{"formula": "V_O with 2 added H near the a-SiO₂/a-InGaZnO₄ interface", "case": "0.8 Å into the a-InGaZnO₄ from interface 1", "xc": "r2SCAN", "remark": "one site in one model; the passivant doesn't stay bonded at the defect; its depth differs with its charge; this method missed its lab check", "O-H bond distance, charge state +4 [Å]": 0.976, "harmonic O-H stretching-mode wavenumber (q = +4) [cm-1]": 3525, "anharmonic O-H stretch vibration wavenumber, q = +4 [cm-1]": 3291, "harmonic O-D stretching-mode wavenumber in the +4 charge state [cm-1]": 2566, "anharmonic O-D stretching frequency, charge state +4 [cm-1]": 2442}